Within r²SCAN, interstitial Ag in β-Si3N4 (P63/m) (charge -1) (remark: such values missed their lab check) is found to have an initial-state N 1s core-level binding energy shift relative to the pristine crystal for an atom 2.5 Å from the defect center of -0.14 eV, an initial-state N 1s core-level binding energy shift relative to the pristine crystal for an atom 2.6 Å from the defect center of -0.34 eV, an initial-state N 1s core-level binding energy shift relative to the pristine crystal for an atom 2.7 Å from the defect center of -0.66 eV, an average initial-state N 1s core-level shift (CLS, binding-energy scale) from pristine bulk for 2 atoms in the shell 2.9 Å from the defect center, lower in value of the shell's 2 environments of -0.37 eV, a nitrogen 1s initial-state chemical shift in binding energy, referenced to the perfect lattice and averaged over the 2 atoms in the higher-valued of 2 distinct sets lying 2.9 Å from the centre of the defect of -0.28 eV and an initial-state N 1s core-level binding-energy shift relative to the perfect crystal, averaged over 2 atoms 3.0 Å from the defect center of -0.66 eV. A Si vacancy in sinoite (Si2N2O) (charge -4) was studied in r²SCAN (remark: such values missed their lab check), where its initial-state N 1s core-level binding energy shift relative to the pristine crystal for an atom 3.4 Å from the defect center equals -4.84 eV. Within r²SCAN, a pair made of a N vacancy and substitutional S on the N site in GaN (charge 0) (remark: such values missed their lab check) is found to have an initial-state N 1s core-level binding-energy shift relative to the perfect crystal, averaged over 2 atoms 2.8 Å from the defect center of -0.14 eV, an initial-state N 1s core-level binding-energy shift relative to the perfect crystal, averaged over 2 atoms 2.9 Å from the defect center of -0.12 eV, an initial-state N 1s core-level binding-energy shift relative to the perfect crystal, averaged over 2 atoms 3.4 Å from the defect center of 0.10 eV, an initial-state N 1s core-level binding energy shift relative to the pristine crystal for an atom 4.1 Å from the defect center of -0.36 eV, an initial-state N 1s core-level binding energy shift relative to the pristine crystal for an atom 4.2 Å from the defect center of -0.23 eV and an initial-state N 1s core-level binding-energy shift relative to the perfect crystal, averaged over 2 atoms 4.4 Å from the defect center of 0.04 eV. A pair made of substitutional S on the N site and substitutional O on the N site in AlN (charge 0) was studied in r²SCAN (remark: such values missed their lab check), where its initial-state N 1s core-level binding-energy shift relative to the perfect crystal, averaged over 2 atoms 2.7 Å from the defect center equals -0.04 eV, its initial-state N 1s core-level binding energy shift relative to the pristine crystal for an atom 2.9 Å from the defect center equals -0.18 eV, its initial-state N 1s core-level binding energy shift relative to the pristine crystal for an atom 3.4 Å from the defect center equals -0.15 eV, its initial-state N 1s core-level binding energy shift relative to the pristine crystal for an atom 4.1 Å from the defect center equals 0.11 eV, its initial-state N 1s core-level binding energy shift relative to the pristine crystal for an atom 4.5 Å from the defect center equals -0.41 eV and its initial-state N 1s core-level binding energy shift relative to the pristine crystal for an atom 4.6 Å from the defect center equals -0.48 eV. A B vacancy in c-BN (charge -3) was studied in r²SCAN (remark: such values missed their lab check), where its initial-state N 1s core-level binding-energy shift relative to the perfect crystal, averaged over 4 atoms 1.7 Å from the defect center equals -4.48 eV.